InN(10-10) clean surface, neutral Ge atom on In's site, 1.61 nm² cell by r2SCAN+rVV10 => Bader partial charge on germanium in the outermost atomic layer 1.79 e, second-layer Ge Bader charge 2.05 e, net Bader charge on the Ge atom in the third atomic layer 2.00 e, q_Bader(Ge), fourth atomic layer 2.02 e, Bader charge of Ge in the fifth subsurface layer 2.02 e